CeAs (Fm-3m) | r²SCAN+rVV10 | K0 64 GPa